Simulation summary

When the S-O pair (S$_{\mathrm{Si}}$–O$_{\mathrm{i}}$) in diamond cubic Si in Fd-3m (charge 0, atom: S with 3 Si at 2.20 to 2.65 Å and 1 O at 2.65 Å, part of the defect) is calculated with HSE06 ΔSCF on r2SCAN geometries (remark: such values missed their lab check, which had only other elements; one k-point can split like atoms by about 0.3 eV; less sure, as charge may have moved towards the hole), the S 2p core-level shift with respect to S_Si in the 0 charge state is -0.87 eV.